Simulation summary

gaseous Si(CH3)3 by ωB97X-D3(BJ) => dipole moment μ 0.75 D
an isolated pair of neutral Cl and Mo atoms, lowest electronic state found, positive if the Mo end is positive by scalar-relativistic r2SCAN => μ at 1.2 Å separation -0.64 D, μ at 1.3 Å separation 0.01 D, μ at 1.4 Å separation 0.72 D, μ at 1.5 Å separation 0.79 D, μ at 1.6 Å separation 0.93 D, μ at 1.8 Å separation 1.53 D
Be–In pair (neutral atoms, isolated), lowest electronic state found, positive if the In end is positive by scalar-relativistic r2SCAN => μ at 0.4 Å separation -0.43 D, μ at 0.45 Å separation -0.59 D, μ at 0.5 Å separation -0.87 D, μ at 0.6 Å separation -1.27 D, μ at 0.7 Å separation -0.50 D, μ at 0.8 Å separation 0.04 D
Ca–Ta pair (neutral atoms, isolated), lowest electronic state found, positive if the Ta end is positive by scalar-relativistic r2SCAN => μ at 2.2 Å separation -2.96 D, μ at 2.4 Å separation -2.00 D
gaseous MoI(CO)2(NO) by ωB97X-D3(BJ) => dipole moment μ 0.59 D
gaseous Ca(allyl)2, name: bis(allyl)calcium by ωB97M-V without VV10//ωB97X-D3(BJ) => μ 0.81 D
gaseous WCl2, name: tungsten dichloride by ωB97M-V without VV10//ωB97X-D3(BJ) (remark: a ground state's spin is unsure) => μ 1.59 D
gaseous MoOF4, from the crystal with space group P21/c, 8 formula units per primitive cell by rev-vdW-DF2 => dipole moment μ 0.02 D, smallest harmonic vibrational wavenumber ν̃_min 89 cm⁻¹
gaseous Mo(NHSi(OSiH3)3)(OH)F4 by ωB97X-D3(BJ) => dipole moment μ 6.32 D
an isolated pair of neutral Si and Ca atoms, lowest electronic state found, positive if the Ca end is positive by scalar-relativistic r2SCAN => μ at 0.45 Å separation 1.45 D, μ at 0.5 Å separation 1.62 D, μ at 0.6 Å separation 2.19 D, μ at 0.7 Å separation 2.42 D, μ at 0.8 Å separation 4.15 D, μ at 0.9 Å separation 3.34 D
gaseous Zr(C7H7)(C5H4Me) (C7H7 has SMILES C1=CC=C[CH-]C=C1), from the crystal with space group P21/c, 4 formula units per primitive cell by rev-vdW-DF2 => dipole moment μ 2.13 D, mean Zr–C bond distance 2.413 angstrom
gaseous Hf(NHtBu)(NMe2)3 by PBE0-D3(BJ) => electric dipole moment 0.28 D, HOMO level -5.72 eV, theoretical HOMO/LUMO gap, ΔEH-L 5.40 eV, vibrational zero-point energy 1000.3 kJ/mol, S°(298 K) 672 J/(mol K), harmonic vibrational frequency of the most intense IR band 2960 cm⁻¹
gaseous Sn(NH2)2(NMe2)2 by PBE0-D3(BJ) => electric dipole moment 0.17 D, HOMO level -5.91 eV, theoretical HOMO/LUMO gap, ΔEH-L 5.27 eV, vibrational zero-point energy 562.2 kJ/mol, S°(298 K) 507 J/(mol K), harmonic vibrational frequency of the most intense IR band 2952 cm⁻¹
gaseous Y(SH)3, name: tris(sulfanyl)yttrium by ωB97M-V without VV10//ωB97X-D3(BJ) => μ 0.09 D
an isolated pair of neutral Ti and Re atoms, lowest electronic state found, positive if the Re end is positive by scalar-relativistic r2SCAN => μ at 1.3 Å separation -3.88 D, μ at 1.4 Å separation -3.87 D, μ at 1.5 Å separation -3.78 D, μ at 1.6 Å separation -3.70 D, μ at 1.8 Å separation -3.19 D, μ at 2 Å separation -3.15 D
gaseous Mo(OiPr)5 by PBE0-D3(BJ) => electric dipole moment 1.25 D, HOMO level -5.41 eV, theoretical HOMO/LUMO gap, ΔEH-L 3.48 eV, vibrational zero-point energy 1290.1 kJ/mol, S°(298 K) 793 J/(mol K), harmonic vibrational frequency of the most intense IR band 999 cm⁻¹